Calculated properties

TiSi2 in Fddd, dissolved Os, chemical-potential range limited by precipitation of the pure elements or by vacancies forming spontaneously, without other compounds as competing phases by PBEsol on r²SCAN geometries (remark: the same calculation in r2SCAN missed its lab check) → equilibrium activation energy of diffusion by Ti vacancies, from its most stable site (Ti-rich) 8.40 eV, equilibrium activation energy of diffusion by Ti vacancies, from its most stable site (Si-rich) 6.39 eV